Simulation summary

RPBE//r²SCAN+rVV10 run on clean ZrN(100) surface after uptake of 4.8 Cl atoms/nm², removal of one surface atom as ZrCl4(g), periodic surface cell, 0.84 nm² in area (remark: not checked against measurements; an upper bound) finished: lowest removal energy found among the sites, with any ligands supplied by the surface = 4.15 eV
r²SCAN+rVV10 run on clean GaAs(110) surface after uptake of 1.5 F atoms/nm², removal of one surface atom as GaF(g), periodic surface cell, 1.35 nm² in area (remark: not checked against measurements; a rebuilt layer, which a real surface needn't reach; an upper bound) finished: lowest removal energy found among the sites, with any ligands supplied by the surface = 2.74 eV
rev-vdW-DF2//r²SCAN+rVV10 run on GaN(10-10) with one OH on each top Ga and one H on each top N, after adsorption of 8.1 HF per nm², removal of one surface atom as GaF3(g), periodic surface cell, 0.99 nm² in area (remark: not checked against measurements; a rebuilt layer, which a real surface needn't reach; an upper bound) finished: lowest removal energy found among the sites, with any ligands supplied by the surface = 3.93 eV
RPBE//r²SCAN+rVV10 run on Rh(100) surface carrying 20.9 adsorbed fluorine atoms per nm², with no termination before adsorption, removal of one surface atom as RhF3(g), periodic surface cell, 1.15 nm² in area (remark: not checked against measurements; a rebuilt layer, which a real surface needn't reach; an upper bound; its electronic state is in doubt; r2SCAN+rVV10's magnetism here may be an artefact) finished: lowest removal energy found among the sites, with any ligands supplied by the surface = 1.99 eV
rev-vdW-DF2//r²SCAN+rVV10 run on initially bare Ag(111), after adsorbing 10.4 S per nm², removal of one surface atom as Ag(g), 0.86 nm² cell (remark: not checked against measurements; a rebuilt layer, which a real surface needn't reach; an upper bound) finished: lowest removal energy found among the sites, with any ligands supplied by the surface = 2.92 eV
r²SCAN+rVV10 run on fluorinated (110) face of rutile-phase GeO2 carrying 5.6 terminal and 5.6 bridging fluorine atoms per square nanometer, after exchange of 0.9 oxygen atoms per square nanometer for 2 F apiece, removal of one surface atom as GeF4(g), periodic surface cell, 1.07 nm² in area (remark: not checked against measurements; a rebuilt layer, which a real surface needn't reach; an upper bound; sensitive to the slab's thickness) finished: lowest removal energy found among the sites, with any ligands supplied by the surface = 3.77 eV
RPBE//r²SCAN+rVV10 run on pristine rutile SnO2(110) after adsorption of 7.0 HF/nm², removal of one surface atom as SnF4(g), periodic surface cell, 1.29 nm² in area (remark: not checked against measurements; an upper bound; sensitive to the slab's thickness) finished: lowest removal energy found among the sites, with any ligands supplied by the surface = 2.38 eV
r²SCAN+rVV10 run on rearranged bare β-Si3N4(0001) after hydrogen adsorption to a coverage of 5.3 nm⁻², removal of one surface atom as NH3(g), periodic surface cell, 1.50 nm² in area (remark: not checked against measurements; a rebuilt layer, which a real surface needn't reach; an upper bound) finished: lowest removal energy found among the sites, with any ligands supplied by the surface = 4.61 eV